Calculated properties

Within DFT-PBEsol, Rb4AuH3 (Fmmm) is found to have a ΔEf of -0.13 eV per atom.
Within SOGGA, MoZrSeTe3 (P3m1) is found to have a density of states N(E) averaged over approximately EF ± 0.4 eV of 0.383 states/eV per atom.
paramelaconite (Cu₄O₃) was studied in DFT-r2SCAN, where its net magnetization equals 0.28 Bohr magnetons per atom.
C₂H₇ClN₄O₅ (P2₁/c) (under an applied pressure of 4 GPa) was studied in DD-RSH-CAM, where its theoretical minimum direct energy gap equals 9.040 eV.
Within MACE-MPA-0 (machine-learned potential), CrAgNi₂ (F222) is found to have a bulk modulus of 127 GPa.
RbLi₂LaCl₆ (R3̄) was studied in DFT-PBEsol, where its ΔEf equals -2.11 eV per atom.
Within HSE06+D3, C₁₄H₁₈Ag₂Cl₄N₂ (C2/m) ((001) biaxial strain, ε = +3%) is found to have an average volume per atom of 12.1 Å³ per atom.
Fe₂Al (P3̄m1) was studied in DFT-r2SCAN, where its unit cell dimension a equals 4.086 angstrom, its lattice parameter c equals 2.557 angstrom, its density equals 6.230 g cm⁻³ and its avg. NN distance rNN equals 2.477 angstrom.